Simulation summary

HSE run on Ga6P2As3Sb (Pmm2), neutral As vacancy (site 2 of 2), 24-atom cell finished: calculated HOMO-LUMO gap = 0.000 eV
r²SCAN run on tetragonal spinel O₄V₂Zn, Cu on the Zn site (Cu_Zn), 1 of 4 replaced (remark: not the ground state) finished: density of states N(E) averaged over approximately E_F ± 0.4 eV = 0.503 states/eV per atom, spin polarization near E_F = 99.59 %, total magnetic moment per cell = 15 μB, maximum local spin moment = 1.563 μB
TM run on L12 Pt₃V, Mg on the Pt site (Mg_Pt), 16.7% Mg substitution finished: density of states N(E) averaged over approximately E_F ± 0.4 eV = 0.867 states/eV per atom, spin polarization near E_F = 72.83 %, total magnetic moment per cell = 4.121 μB, maximum local spin moment = 1.846 μB
r²SCAN run on (001) orthorhombic LaNiSiSn surface (Cmcm), 4.3 Å thick film finished: WF = 4.09 eV
r²SCAN run on Sc2PtPdGa4 (Amm2), (010) surface, 4.2 Å film finished: mean NN distance = 2.581 Å, separation of the film's two opposite outermost atomic planes = 2.574 Å, closest atom–atom distance = 2.508 Å
rev-vdW-DF2 run on monoclinic AsCdPSi (Cc), Tl on the Cd site (TlCd), 1 of 8 replaced finished: calculated widest gap in the density of states around E_F = 0.576 eV, calculated HOMO-LUMO gap = 0.000 eV
r²SCAN run on orthorhombic PbSn₃Te₄ (Cmmm) finished: lattice parameter a = 9.078 Å, lattice constant b = 12.82 Å, cell parameter along the c axis = 4.533 Å
HSE run on triclinic Cd₂HgS₈Zn₅ (P1), neutral Zn vacancy (VZn) (site 4 of 5), 32-atom simulation cell, with respect to the elemental phases (remark: doubtful: it includes the strain energy of another functional's geometry) finished: formation energy E_f = 5.31 eV
HSE run on monoclinic C₃CoS₆Ta₆ (C2/m), neutral C vacancy (VC) (site 1 of 2), 32-atom host supercell finished: density of states N(E) averaged over approximately E_F ± 0.4 eV = 0.286 states/eV per atom, spin polarization near E_F = -8.52 %, total magnetic moment per cell = 3.013 μB, maximum local spin moment = 1.931 μB
GGA-PBEsol run on Si5C (P-6m2) finished: density of states N(E) averaged over approximately E_F ± 0.4 eV = 0.154 states/eV per atom
r²SCAN run on tetragonal CdLaMg₃Sr₃ (I4mm) finished: calculated energy band gap = 0.00 eV
GGA-PBEsol run on Ag3TeSe4 (Pmn21) finished: Debye temperature from elastic wave velocities = 97.68 K
HSE run on K5AuP2 (P63/mmc) finished: calculated widest gap in the density of states around E_F = 1.115 eV, calculated HOMO-LUMO gap = 1.115 eV
GGA-PBEsol run on (101) tetragonal CrMo₄Nb surface (P4/mmm), 11.8 Å thick film finished: density of states N(E) averaged over approximately E_F ± 0.2 eV = 0.797 states/eV per atom
r2SCAN-L run on (100) monoclinic Al₅Ti₂ surface (C2/m), 11.3 Å thick film finished: WF = 3.69 eV
GGA-PBEsol run on triclinic Ge₅P₄Pd₂Si (P1) finished: cell volume per atom = 18.2 Å³/atom